A15 Nb3Si (space group Pm-3n), As(Si) defect, 1 in 8 by HSE06 → substitution energy -0.3 eV
CsAgTeCl6 (space group P312), (11-20) surface, 10.4 Å film by LDA → calculated smallest direct gap 1.556 eV
BaSi2, film with its surfaces parallel to the (010) planes, about 8 Å thick, with Ca for the outermost Ba by HSE06 → density of states within about 0.2 eV of the Fermi level 0.270 states/eV per atom
Au3Ag2CuIn2 (space group Cm), (010) surface, 6.0 Å film by PBEsol → density of states within about 0.2 eV of the Fermi level 0.341 states/eV per atom
TaCuGe (space group Pnma) by r²SCAN → volume 15 Å³ per atom
Au2Ag3 (space group Fdd2), (100) surface, 9.7 Å film by r²SCAN → work function 4.7 eV
Sn5Ge7 (space group P-4m2), B substituting for Ge (site 4 of 4), 1 in 14 by HSE06 → density of states within about 0.4 eV of the Fermi level 0.114 states/eV per atom
HgZnSe2 (space group Pmn21), V(Se)^{0} defect (next to 1 Hg and 3 Zn), 32-atom cell, from the pure elements by optB88-vdW (remark: doubtful: it includes the strain energy of another functional's geometry) → formation energy 1.6 eV